First-principles data

HSE06 on r2SCAN geometries gives S_As at the Ga core of the 30° Shockley partial dislocation in GaAs (gallium(III) arsenide) (space group F-43m) (Burgers vector 1/6⟨112⟩, line along ⟨110⟩, glide plane (111), core structure: glide set, with its core atoms paired along the line, one defect per 16.0 Å of line) (remark: not checked against measurements) a most stable charge state (at the core, Fermi level at mid-gap) of 1 e and a most stable charge state (in the bulk, Fermi level at mid-gap) of 1 e.
DD-PBE0 on r2SCAN geometries predicts that one excess Zn atom in amorphous Si-rich silicon nitride (SiN) hydrogenated to 13 at.% H (εF = Eg/2, referenced to the VBM) (remark: not checked against measurements; the glass is a bond-switching model; no lower charge was tried) has a most stable charge state of 0.00 e.
DD-PBE0 on r2SCAN geometries predicts that an Ru atom inserted into amorphous SiOCN containing 11% H (εF = Eg/2, referenced to the VBM) (remark: not checked against measurements; the glass is a bond-switching model) has a most stable charge state of 0.00 e.
r2SCAN+rVV10 on r2SCAN geometries predicts that barium interstitial in amorphous InGaZnO4 (εF = Eg/2, referenced to the VBM) (remark: not checked against measurements; a learned potential made the glass) has a most stable charge state of 2 e.